DFT results

PET-OMat-S (machine-learned potential) predicts that monoclinic Mg<sub>2</sub>PbSnS<sub>4</sub> in P2/m has a lowest q = 0 optical phonon frequency ν<sub>opt</sub> (minus sign if imaginary) of 41.96 cm⁻¹.